Simulation summary

formula; symmetry; theory; result
NaTiO(AsO4); Cc; r2SCAN meta-GGA; "ρ 3.89 g/cm³; energy relative to the most stable decomposition products -32 meV/atom; cohesive energy per atom 5.17 eV atom⁻¹"
B2 NiGa; -; r2SCAN meta-GGA; "ρ 8.95 g/cm³; energy relative to the most stable decomposition products 40 meV/atom; cohesive energy per atom 4.11 eV atom⁻¹; electronic DOS g(E_F) 0.40 per eV per atom"